Crystal & Symmetry & Case & Method & Remark & Result & expt. \\
\hline
ZrNb5N6 & R32 & +4.5% biaxial strain in the (10-10) plane, other dimensions held & optB88-vdW & doubtful: the average over energy may be far from the value at the Fermi level itself, and can even change the other way & average DOS within approximately ±0.4 eV of the Fermi level 0.313 states/eV per atom & - \\
TiV$_3$O$_8$ & P2/m & - & rSCAN & - & average DOS within approximately ±0.4 eV of the Fermi level 0.402 states/eV per atom; DOS spin polarization near E$_F$ 99.56 %; largest local spin magnetic moment μ$_{spin}$ 1.307 Bohr magnetons & - \\
MnCoPd2 & Pmmm & - & DFT-LDA & - & average DOS within approximately ±0.4 eV of the Fermi level 1.153 states/eV per atom; largest local spin magnetic moment μ$_{spin}$ 3.460 Bohr magnetons & - \\
Cu8SbAs3 & Amm2 & +1% biaxial strain in the (010) plane & DFT-LDA & - & average DOS within approximately ±0.4 eV of the Fermi level 0.320 states/eV per atom & - \\
trinickel boride & Pnma & pressure: 3 GPa & optB88-vdW & - & average DOS within approximately ±0.4 eV of the Fermi level 0.901 states/eV per atom & - \\
Ba$_3$TaTi$_2$O$_9$ & Cmmm & +1% [001] uniaxial strain & WC & - & average DOS within approximately ±0.4 eV of the Fermi level 0.188 states/eV per atom & - \\
HfTi$_5$N$_6$ & C2/m & +1.6% [100] uniaxial strain & AM05 & - & average DOS within approximately ±0.4 eV of the Fermi level 0.396 states/eV per atom & - \\
Mn$_2$AuIn & P4/mmm & - & DFT (PBE) & - & average DOS within approximately ±0.4 eV of the Fermi level 0.589 states/eV per atom; largest local spin magnetic moment μ$_{spin}$ 3.665 Bohr magnetons & - \\
Ir$_2$CoNi$_5$Si$_8$ & Pm & +2% [010] uniaxial strain & DFT (PBE) & - & average DOS within approximately ±0.4 eV of the Fermi level 0.318 states/eV per atom; elastic strain energy 1.476 meV per atom; tension-positive uniaxial stress 1.713 GPa & - \\
Fe$_5$CoNi$_2$B$_8$ & Pm & +1% [100] uniaxial strain & DFT (PBEsol) & - & average DOS within approximately ±0.4 eV of the Fermi level 0.629 states/eV per atom; DOS spin polarization near E$_F$ -48.12 %; largest local spin magnetic moment μ$_{spin}$ 1.032 Bohr magnetons; elastic strain energy 0.450 meV per atom; tension-positive uniaxial stress 2.081 GPa & - \\
CuAl$_5$ & P-3m1 & -1.5% [0001] uniaxial strain & DFT (PBEsol) & - & average DOS within approximately ±0.4 eV of the Fermi level 0.361 states/eV per atom; tension-positive uniaxial stress -1.742 GPa & - \\
hexagonal close-packed nickel & - & AFM, alternating (0001) planes & DFT (PBE) & doubtful & average DOS within approximately ±0.4 eV of the Fermi level 2.219 states/eV per atom & - \\
MnP-type palladium monogermanide & Pnma & - & DFT (PBEsol) & - & average DOS within approximately ±0.4 eV of the Fermi level 0.278 states/eV per atom & - \\
ReMoO$_5$ & Cc & - & r2SCAN meta-GGA & doubtful: the average over energy may be far from the value at the Fermi level itself, and can even change the other way & average DOS within approximately ±0.4 eV of the Fermi level 0.346 states/eV per atom & - \\
Cd$_6$SSe$_3$Te$_2$ & P3m1 & - & DFT (PBEsol) & - & average DOS within approximately ±0.4 eV of the Fermi level 0.197 states/eV per atom; Hill-averaged shear modulus G$_H$ 26.67 GPa; VRH-averaged elastic modulus E 70.60 GPa; Poisson's ratio (Voigt–Reuss–Hill average) 0.324; aggregate compressional wave velocity V$_P$ 3.795 km s⁻¹; speed of sound (shear waves, polycrystal) 1.937 km s⁻¹ & - \\
Si$_{11}$C & Cm & shear strain of +3% between the [010] and [001] directions & WC & - & average DOS within approximately ±0.4 eV of the Fermi level 0.083 states/eV per atom & - \\
W$_3$SnS$_3$Se$_5$ & P3m1 & - & GFN1-xTB (tight binding) & doubtful: it relaxed to a cell whose proportions differ from the given one's by over 8% & average DOS within approximately ±0.4 eV of the Fermi level 0.099 states/eV per atom & - \\
Nb7MoN8 & Pmm2 & +0.8% biaxial strain in the (010) plane & DFT (PBE) & - & average DOS within approximately ±0.4 eV of the Fermi level 0.245 states/eV per atom; elastic strain energy 2.737 meV per atom; mean in-plane stress (negative in compression) 5.297 GPa & - \\
Mo2VReS8 & Pmm2 & - & DFT-LDA & - & average DOS within approximately ±0.4 eV of the Fermi level 0.360 states/eV per atom & - \\
WSnS$_4$ & Pmma & -0.5% [010] uniaxial strain & PBE+D3(BJ) & doubtful & average DOS within approximately ±0.4 eV of the Fermi level 0.323 states/eV per atom & - \\
MnPd$_2$Sb & P4/mmm & without spin polarization & AM05 & doubtful & average DOS within approximately ±0.4 eV of the Fermi level 1.505 states/eV per atom & - \\
WMoN2 & P-6m2 & +1.2% biaxial strain in the (0001) plane & vdW-DF-C09 & - & average DOS within approximately ±0.4 eV of the Fermi level 0.452 states/eV per atom & - \\
Sn$_2$Si$_4$C$_5$Ge & P3m1 & ε$_{biax}$ = +2% in the (0001) plane & DFT-LDA & doubtful & average DOS within approximately ±0.4 eV of the Fermi level 0.178 states/eV per atom & - \\
IrCu$_3$Al$_8$ & C222 & ε$_{biax}$ = +3% in the (010) plane & MS2 & - & average DOS within approximately ±0.4 eV of the Fermi level 0.386 states/eV per atom & - \\
ZrMoN$_2$ & P3m1 & shear strain of +2.25% between the [0001] and [1-100] directions & DFT (PBEsol) & - & average DOS within approximately ±0.4 eV of the Fermi level 0.406 states/eV per atom; elastic strain energy 3.904 meV per atom; shear stress 5.019 GPa & - \\
TaSiC$_2$ & Pm & +2% biaxial strain parallel to (001), zero out-of-plane strain & DFT-LDA & - & average DOS within approximately ±0.4 eV of the Fermi level 0.289 states/eV per atom; mean in-plane stress (negative in compression) 9.762 GPa & - \\
YInGaAs$_3$ & C2/m & - & DFT (PBEsol) & - & average DOS within approximately ±0.4 eV of the Fermi level 0.388 states/eV per atom & - \\
TiCoSi & Pnma & +3% [010] uniaxial strain & DFT (PBE) & - & average DOS within approximately ±0.4 eV of the Fermi level 0.816 states/eV per atom; elastic strain energy 6.951 meV per atom; tension-positive uniaxial stress 5.904 GPa & - \\
CoFe2Pt & P4/mmm & on the lattice of RuFe2Pt & DFT (PBEsol) & - & average DOS within approximately ±0.4 eV of the Fermi level 1.090 states/eV per atom; largest local spin magnetic moment μ$_{spin}$ 2.773 Bohr magnetons & - \\
Al$_8$Te$_3$Se$_2$S$_3$ & P4mm & in the unit cell of In$_8$Te$_3$Se$_2$S$_3$ & DFT-LDA & doubtful & average DOS within approximately ±0.4 eV of the Fermi level 0.304 states/eV per atom & - \\
Si$_3$C & P3m1 & ε$_{biax}$ = +2.4% in the (0001) plane & DFT (PBEsol) & - & average DOS within approximately ±0.4 eV of the Fermi level 0.181 states/eV per atom; elastic strain energy 9.216 meV per atom; mean in-plane stress (negative in compression) 4.793 GPa & - \\
NiO & Cmc21 & - & DFT (PBE) & - & average DOS within approximately ±0.4 eV of the Fermi level 1.026 states/eV per atom; largest local spin magnetic moment μ$_{spin}$ 1.030 Bohr magnetons & NiO (Fm-3m): ordered moment 1.93 μB (for Ni) \\